DFT results

r²SCAN+rVV10 shifted to the HSE06 gap gives C4H14Cl2N2O [C2/c] a RI (long-wavelength limit) of 1.63, an electronic dielectric constant of 2.65, an index of refraction n for 589 nm light of 1.64, a Δn (long-wavelength limit) of 0.034, a birefringence at 589 nm of 0.036 and an Abbe's number of 58.
r²SCAN shifted to the HSE06 gap predicts that La2Cu2O5 [P42/m] has a RI (long-wavelength limit) of 2.18, an electronic dielectric constant of 4.76, an index of refraction n for 589 nm light of 2.29, a Δn (long-wavelength limit) of 0.205, a birefringence at 589 nm of 0.288 and an Abbe's number of 12.
r²SCAN shifted to the HSE06 gap gives CuCrZrS4 [P2] a RI (long-wavelength limit) of 3.20, an electronic dielectric constant of 10.2, an index of refraction n for 589 nm light of 4.04, a Δn (long-wavelength limit) of 0.203, a birefringence at 589 nm of 0.315 and a direct-transition absorption onset at α = 1 × 10⁴ cm⁻¹ of 1.66 eV.
r²SCAN+rVV10 shifted to the HSE06 gap gives C2H6AlBr3Te [Pbcm] a RI (long-wavelength limit) of 1.82, an electronic dielectric constant of 3.30, an index of refraction n for 589 nm light of 1.86, a Δn (long-wavelength limit) of 0.048, a birefringence at 589 nm of 0.047 and an Abbe's number of 29.
r²SCAN+U shifted to the HSE06 gap gives LaCo2PaO6 [R-3] a RI (long-wavelength limit) of 1.98, an electronic dielectric constant of 3.93, an index of refraction n for 589 nm light of 2.03, a Δn (long-wavelength limit) of 0.047, a birefringence at 589 nm of 0.053 and an Abbe's number of 31.
r²SCAN shifted to the HSE06 gap predicts that RbZn4P3 [P4/mmm] has a RI (long-wavelength limit) of 2.96, an electronic dielectric constant of 8.74, an index of refraction n for 589 nm light of 3.29, a Δn (long-wavelength limit) of 0.118, a birefringence at 589 nm of 0.130 and a direct-transition absorption onset at α = 1 × 10⁴ cm⁻¹ of 2.28 eV.
r²SCAN shifted to the HSE06 gap predicts that CsNp(SO4)2 [P21/c] has a RI (long-wavelength limit) of 1.65, an electronic dielectric constant of 2.71, an index of refraction n for 589 nm light of 1.66, a Δn (long-wavelength limit) of 0.021, a birefringence at 589 nm of 0.021 and an Abbe's number of 70.
r²SCAN+rVV10 shifted to the HSE06 gap predicts that Cs3La2NpSe6 [C2/m] has a RI (long-wavelength limit) of 2.23, an electronic dielectric constant of 4.97, an index of refraction n for 589 nm light of 2.42, a Δn (long-wavelength limit) of 0.136, a birefringence at 589 nm of 0.293 and a direct-transition absorption onset at α = 1 × 10⁴ cm⁻¹ of 2.23 eV.
r²SCAN+U shifted to the HSE06 gap predicts that Ce2Br5 [P21/m] has a RI (long-wavelength limit) of 2.34, an electronic dielectric constant of 5.47, an index of refraction n for 589 nm light of 2.11, a Δn (long-wavelength limit) of 0.513, a birefringence at 589 nm of 0.370 and a direct-transition absorption onset at α = 1 × 10⁴ cm⁻¹ of 1.23 eV.
r²SCAN shifted to the HSE06 gap gives BaLaCuCmO5 [Cmmm] a RI (long-wavelength limit) of 2.10, an electronic dielectric constant of 4.40, an index of refraction n for 589 nm light of 2.15, a Δn (long-wavelength limit) of 0.043, a birefringence at 589 nm of 0.063 and an Abbe's number of 28.
r²SCAN shifted to the HSE06 gap predicts that CuZnGe2O6 [C2/c] has a RI (long-wavelength limit) of 1.83, an electronic dielectric constant of 3.35, an index of refraction n for 589 nm light of 1.86, a Δn (long-wavelength limit) of 0.061, a birefringence at 589 nm of 0.066 and an Abbe's number of 39.
r²SCAN shifted to the HSE06 gap predicts that Na3Pb2NpS6 [C2/m] has a RI (long-wavelength limit) of 2.67, an electronic dielectric constant of 7.14, an index of refraction n for 589 nm light of 2.84, a Δn (long-wavelength limit) of 0.383, a birefringence at 589 nm of 0.390 and a direct-transition absorption onset at α = 1 × 10⁴ cm⁻¹ of 1.35 eV.
r²SCAN shifted to the HSE06 gap predicts that Cs2InPu3O12 [R-3m] has a RI (long-wavelength limit) of 2.19, an electronic dielectric constant of 4.82, an index of refraction n for 589 nm light of 2.64, a Δn (long-wavelength limit) of 0.190, a birefringence at 589 nm of 0.919 and a direct-transition absorption onset at α = 1 × 10⁴ cm⁻¹ of 2.13 eV.
r²SCAN+rVV10 shifted to the HSE06 gap predicts that C12H20Cl2CuN4O12 [P-1] has a RI (long-wavelength limit) of 1.63, an electronic dielectric constant of 2.65, an index of refraction n for 589 nm light of 1.64, a Δn (long-wavelength limit) of 0.138, a birefringence at 589 nm of 0.150 and an Abbe's number of 49.
r²SCAN shifted to the HSE06 gap predicts that CsPO2Cl2 [Pnma] has a RI (long-wavelength limit) of 1.64, an electronic dielectric constant of 2.68, an index of refraction n for 589 nm light of 1.65, a Δn (long-wavelength limit) of 0.058, a birefringence at 589 nm of 0.063 and an Abbe's number of 56.
r²SCAN shifted to the HSE06 gap predicts that Er2Be2GeO7 [P-421m] has a RI (long-wavelength limit) of 1.83, an electronic dielectric constant of 3.33, an index of refraction n for 589 nm light of 1.85, a Δn (long-wavelength limit) of 0.029, a birefringence at 589 nm of 0.031 and an Abbe's number of 59.
r²SCAN+rVV10 shifted to the HSE06 gap gives Tl3CeU2Se6 [C2/m] a RI (long-wavelength limit) of 2.89, an electronic dielectric constant of 8.36, an index of refraction n for 589 nm light of 2.56, a Δn (long-wavelength limit) of 0.266, a birefringence at 589 nm of 0.760 and a direct-transition absorption onset at α = 1 × 10⁴ cm⁻¹ of 1.46 eV.
r²SCAN shifted to the HSE06 gap gives CuZn3O(PO4)2 [C2/m] a RI (long-wavelength limit) of 1.75, an electronic dielectric constant of 3.06, an index of refraction n for 589 nm light of 1.78, a Δn (long-wavelength limit) of 0.062, a birefringence at 589 nm of 0.077 and an Abbe's number of 34.
r²SCAN+rVV10 shifted to the HSE06 gap predicts that HgCd4S5 [R3m] has a RI (long-wavelength limit) of 2.41, an electronic dielectric constant of 5.82, an index of refraction n for 589 nm light of 2.55, a Δn (long-wavelength limit) of 0.022, a birefringence at 589 nm of 0.073 and a direct-transition absorption onset at α = 1 × 10⁴ cm⁻¹ of 1.57 eV.
r²SCAN+rVV10 shifted to the HSE06 gap gives C18H36N8O8S2 [P-1] a RI (long-wavelength limit) of 1.69, an electronic dielectric constant of 2.86, an index of refraction n for 589 nm light of 1.72, a Δn (long-wavelength limit) of 0.280, a birefringence at 589 nm of 0.309 and an Abbe's number of 33.
As measured, O2 (solid) has a refractive index of 1.25 (4 K). r²SCAN+rVV10 shifted to the HSE06 gap predicts that O [Fmmm] has a RI (long-wavelength limit) of 1.55, an electronic dielectric constant of 2.39, an index of refraction n for 589 nm light of 1.58, a Δn (long-wavelength limit) of 0.255, a birefringence at 589 nm of 0.245 and an Abbe's number of 21.
r²SCAN+U+rVV10 shifted to the HSE06 gap predicts that FeNpI6 [P-31m] has a RI (long-wavelength limit) of 2.25, an electronic dielectric constant of 5.04, an index of refraction n for 589 nm light of 2.48, a Δn (long-wavelength limit) of 0.132, a birefringence at 589 nm of 0.189 and a direct-transition absorption onset at α = 1 × 10⁴ cm⁻¹ of 1.95 eV.
Measurements on Bi2VO5.5 (alloy) find a refractive index of 2.42 (visible range, exact wavelength not stated; sol-gel film annealed at 650 C, spectroscopic ellipsometry). r²SCAN shifted to the HSE06 gap predicts that Bi4V2O11 [C2] has a RI (long-wavelength limit) of 2.41, an electronic dielectric constant of 5.80, an index of refraction n for 589 nm light of 2.53, a Δn (long-wavelength limit) of 0.092, a birefringence at 589 nm of 0.120 and a direct-transition absorption onset at α = 1 × 10⁴ cm⁻¹ of 3.01 eV.
r²SCAN+rVV10 shifted to the HSE06 gap gives Na3ErSb2Te6 [C2/m] a RI (long-wavelength limit) of 3.41, an electronic dielectric constant of 11.6, an index of refraction n for 589 nm light of 6.09, a Δn (long-wavelength limit) of 0.479, a birefringence at 589 nm of 3.270 and a direct-transition absorption onset at α = 1 × 10⁴ cm⁻¹ of 2.05 eV.